First-principles data

amorphous InGaZnO4 of low density (4.75 g/cm³), O atom (bonded to 2 Ga and 1 Zn; 2.86 Å from the defect) at an O vacancy holding one H (charge -1; as H on metal; the missing O was bonded to 1 In, 1 Ga and 1 Zn; nearest metals In at 2.0 Å, Zn at 2.0 Å, Ga at 2.0 Å, Ga at 3.0 Å and Zn at 3.7 Å) | LAK on r2SCAN geometries (remark: such values missed their lab check; a learned potential made the glass; it may ionize in a larger cell; metals trap two of the electrons, and in HSE06 such forms are almost never as stable as charge +1) | oxygen-17 quadrupolar coupling C_Q 4.45 MHz
non-crystalline In-Ga oxide of metal composition In:Ga = 1:5, O atom (bonded to 3 Ga; 3.54 Å from the defect) at an O vacancy (charge 0; the missing O was bonded to 3 Ga; nearest metals Ga at 1.4 Å, Ga at 1.5 Å, Ga at 2.3 Å, Ga at 2.7 Å and Ga at 3.4 Å) | LAK on r2SCAN geometries (remark: such values missed their lab check; a learned potential made the glass; includes a lasting rearrangement of the glass) | oxygen-17 quadrupolar coupling C_Q 5.82 MHz
amorphous indium gallium zinc oxide with an atomic ratio of In:Ga:Zn = 1:3:6, O atom (bonded to 1 Ga and 2 Zn; 3.91 Å from the defect) at interstitial H (charge +1; as a hydroxyl; nearest metals Ga at 2.4 Å, Zn at 2.6 Å, Zn at 2.7 Å, Zn at 2.8 Å and Ga at 3.2 Å) | LAK on r2SCAN geometries (remark: such values missed their lab check; a learned potential made the glass) | oxygen-17 quadrupolar coupling C_Q 5.03 MHz
amorphous indium gallium zinc oxide with an atomic ratio of In:Ga:Zn = 1:2:1, O atom (bonded to 3 In and 1 Ga at 1.95 to 2.22 Å), defect-free, quenched sample 3 | HSE06 on r2SCAN geometries (remark: such values missed their lab check; a learned potential made the glass) | oxygen-17 quadrupolar coupling C_Q 1.52 MHz
amorphous In-Ga-Zn oxide (In:Ga:Zn = 2:1:2), O atom (bonded to 2 In and 1 Zn at 2.15 to 2.16 Å), defect-free, quenched sample 3 | LAK on r2SCAN geometries (remark: such values missed their lab check; a learned potential made the glass) | oxygen-17 quadrupolar coupling C_Q 2.82 MHz
amorphous indium gallium zinc oxide with an atomic ratio of In:Ga:Zn = 4:2:3, O atom (bonded to 1 Ga and 2 Zn; 2.53 Å from the defect) at an O vacancy holding one H (charge -1; as H on metal; the missing O was bonded to 2 In and 1 Zn; nearest metals In at 1.7 Å, In at 2.1 Å, Zn at 2.1 Å, In at 3.4 Å and In at 3.5 Å) | r2SCAN (remark: such values missed their lab check; a learned potential made the glass; metals trap two of the electrons, and in HSE06 such forms are almost never as stable as charge +1) | oxygen-17 quadrupolar coupling C_Q 4.25 MHz | EFG tensor asymmetry 0.73
non-crystalline In-Ga oxide of metal composition In:Ga = 3:1, O atom (bonded to 3 In; 3.86 Å from the defect) at interstitial H (charge -1; as a hydroxyl; nearest metals In at 2.7 Å, In at 2.7 Å, In at 2.7 Å, Ga at 2.8 Å and In at 3.2 Å) | r2SCAN (remark: such values missed their lab check; a learned potential made the glass; metals trap two of the electrons, and in HSE06 such forms are almost never as stable as charge +1; includes a lasting rearrangement of the glass) | oxygen-17 quadrupolar coupling C_Q 3.69 MHz | EFG tensor asymmetry 0.63
amorphous In2O3, O atom (bonded to 4 In at 2.05 to 2.28 Å), defect-free, quenched sample 2 | r2SCAN with semicore states (remark: such values missed their lab check; a learned potential made the glass) | oxygen-17 quadrupolar coupling C_Q -2.22 MHz
amorphous Ga2O3, O atom (bonded to 3 Ga; 3.67 Å from the defect) at an O vacancy holding one H (charge +1; as H on metal; the missing O was bonded to 3 Ga; nearest metals Ga at 1.9 Å, Ga at 2.2 Å, Ga at 2.3 Å, Ga at 3.3 Å and Ga at 3.7 Å) | LAK on r2SCAN geometries (remark: such values missed their lab check; a learned potential made the glass) | oxygen-17 quadrupolar coupling C_Q 5.17 MHz
amorphous In-Ga-Zn oxide (In:Ga:Zn = 2:1:1), O atom (bonded to 1 In and 2 Ga; 3.25 Å from the defect) at an O vacancy (charge 0; the missing O was bonded to 3 In; nearest metals In at 1.7 Å, In at 1.9 Å, In at 2.3 Å, In at 3.1 Å and Ga at 3.3 Å) | r2SCAN (remark: such values missed their lab check; a learned potential made the glass) | oxygen-17 quadrupolar coupling C_Q 4.17 MHz | EFG tensor asymmetry 0.55
non-crystalline Ga-Zn oxide of metal composition Ga:Zn = 5:1, O atom (bonded to 3 Ga at 1.85 to 1.93 Å), defect-free, quenched sample 1 | r2SCAN with semicore states (remark: such values missed their lab check; a learned potential made the glass) | oxygen-17 quadrupolar coupling C_Q 5.54 MHz
amorphous indium gallium zinc oxide with an atomic ratio of In:Ga:Zn = 1:1:2, O atom (bonded to 2 In and 1 Ga at 1.83 to 2.16 Å), defect-free, quenched sample 6 | LAK on r2SCAN geometries (remark: such values missed their lab check; a learned potential made the glass) | oxygen-17 quadrupolar coupling C_Q 5.30 MHz
non-crystalline In-Ga oxide of metal composition In:Ga = 1:2, O atom (bonded to 1 In and 2 Ga at 1.81 to 2.15 Å), defect-free, quenched sample 1 | r2SCAN with semicore states (remark: such values missed their lab check; a learned potential made the glass) | oxygen-17 quadrupolar coupling C_Q 5.40 MHz
amorphous indium gallium zinc oxide with an atomic ratio of In:Ga:Zn = 1:3:2, O atom (bonded to 2 Ga and 1 Zn at 1.81 to 2.02 Å) (the higher in coupling of 2 such), defect-free, quenched sample 5 | HSE06 on r2SCAN geometries (remark: such values missed their lab check; a learned potential made the glass) | oxygen-17 quadrupolar coupling C_Q 5.70 MHz
amorphous indium gallium zinc oxide with an atomic ratio of In:Ga:Zn = 3:1:2, O atom (bonded to 2 In and 1 Zn; 2.82 Å from the defect) at interstitial H (charge -1; as H on metal; nearest metals In at 1.7 Å, Ga at 2.9 Å, In at 3.0 Å, In at 3.4 Å and In at 3.4 Å) | LAK on r2SCAN geometries (remark: such values missed their lab check; a learned potential made the glass; usually not the lowest form at this charge) | oxygen-17 quadrupolar coupling C_Q 3.33 MHz
amorphous In-Zn oxide (In:Zn = 1:3), O atom (bonded to 1 In and 3 Zn; 3.04 Å from the defect) at interstitial H (charge +1; as a hydroxyl; nearest metals Zn at 2.1 Å, Zn at 2.4 Å, In at 2.6 Å, In at 2.7 Å and Zn at 2.7 Å) | r2SCAN (remark: such values missed their lab check; a learned potential made the glass; includes a lasting rearrangement of the glass; the sign means little, as η is near 1) | oxygen-17 quadrupolar coupling C_Q 1.22 MHz | EFG tensor asymmetry 0.96